When hexagonal Mn₃Co₂As₅ in P6₃/mmc, hexagonal is calculated with r2SCAN, the net spin moment is 1.25 Bohr magnetons per atom. We ran r2SCAN on IrSnGe in C2/m and found that its net spin moment is 0.00 Bohr magnetons per atom.